{"compound": "magnesium atom in place of scandium at the Σ5 [001](310) symmetric tilt grain boundary in L12 Al₃Sc", "system": "one segregated atom for every 1.06 nm² of boundary", "method": "r2SCAN", "remark": "not checked against measurements", "segregation energy from a substitutional site in bulk Al3Sc (negative if bound) (most stable site) [eV]": -0.99}
{"compound": "titanium on Al sites in the Al₃Sc(111) / N-terminated WC-type TaN(0001) coincidence interface", "system": "one solute atom per 0.87 nm², with TaN strained -1.6% and -1.6% to fit a 1:4 surface-cell match at 0° rotation", "method": "r2SCAN", "remark": "not checked against measurements; an idealized interface, with no sites tried inside the TaN; a lower, rearranged form isn't counted", "segregation energy from a substitutional site in bulk Al3Sc (negative if bound) (most stable site) [eV]": -1.18}
{"compound": "Ti substituting for Sc at the coincidence interface of Al3Sc(111) with Ti(0001)", "system": "on the Sc site 1.3 Å from the interface, 1 solute atom per 0.87 nm², 1:4 surface cell match, 0° rotation, Ti strained by -1.6% and -1.6%", "method": "r2SCAN", "remark": "not checked against measurements; an idealized interface, with no sites tried inside the Ti", "segregation energy from a substitutional site in bulk Al3Sc (negative if bound) [eV]": -0.34}
{"compound": "Cl substituting for Sc at the coincidence interface of Al3Sc(111) with N-terminated wurtzite AlN(000-1)", "system": "one solute atom per 1.16 nm², matched at 4:13 surface cells, rotated by 13.9°, AlN strained by 3.2% and 3.2%", "method": "PBEsol", "remark": "not checked against measurements; an idealized interface, with no sites tried inside the AlN; the solute relaxes over 1 Å off that site", "segregation energy from a substitutional site in bulk Al3Sc (negative if bound) (most stable site) [eV]": -2.39}